Computed values

ωB97M-V//ωB97X-D3(BJ) gives the gas-phase dissociation Se(CF3)Cl⁻ → SeCl + CF3⁻ (remark: not checked against measurements) a ΔE of dissociation at 0 K of 2.77 eV.
harmonic transition-state theory on rev-vdW-DF2 gives CH3CH2OH* dissociation to CH2CH2OH* + H* on CO/Rh(111) with 9.9 CO species/nm² (1.01 nm² cell) (remark: this method missed its lab check on clean surfaces' barriers; any barrier to entering the layer is left out) a log10 of the probability of reaction per impinging gas molecule at 300 °C, provided the layer does not block it of -5.9.
r²SCAN+rVV10 predicts that Li/Nb co-substituted wurtzite GaN with cation-site fractions of 16.7% Li and 16.7% Nb (stress-free, one quasi-random Ga32Li8Nb8N48 cell) (remark: not checked against measurements; the gap is narrow, which makes responses unsure) has a √(C33^D/ρ) of 6.15 km/s.
HSE06-D3(BJ)//r²SCAN+rVV10 predicts that the reaction O-H* + RuCpEt(CO)2 → O-Ru(C5H5)(CO)2* + C2H6 (RuCpEt(CO)2 = dicarbonyl(cyclopentadienyl)(ethyl)ruthenium) on amorphous SiO2 with a methylated surface, used as a model of SiOCH, having 2.8 Si-CH3 and 1.4 OH per square nanometer (1.45 nm² cell) (remark: not checked against measurements; one patch of a glass that a learned potential made; the slab may have a lower form) has a reaction energy from the separated reactants to the adsorbed products of -0.95 eV, an energy of the separated products relative to the separated reactants of -0.57 eV and a desorption energy E_des of the gas-phase product of 0.38 eV.